Q: What does r²SCAN give for Be on Ga's site next to Sc on Ga's site in wurtzite GaN (space group P63mc) (charge 0, Cs symmetry, local vibrational mode: the 4th highest of 5, in a phonon gap)?
A: The fraction of the mode's kinetic energy localized on the defect's Be atom is 0.37, the modal KE fraction (N neighbour, 1.70 Å from defect Be) is 0.16, the modal KE fraction (N neighbour, 1.67 Å from defect Be) is 0.11, the modal KE fraction (N neighbour, 1.71 Å from defect Be) is 0.09, the fraction of the mode's kinetic energy on a nearby Sc atom is 0.07 and the fraction of the mode's kinetic energy on a nearby N atom is 0.04.

Q: What does r²SCAN give for Mg on In's site next to Si on In's site in zinc-blende InP (space group F-43m) (charge 0, Cs symmetry, local vibrational mode: the 8th highest of 12 found about its light atoms, in a phonon gap) (remark: further local modes may be missing)?
A: The kinetic energy fraction of the mode localized on the smaller contributor of the 2 P neighbors at 2.32 Å from the defect Si is 0.04.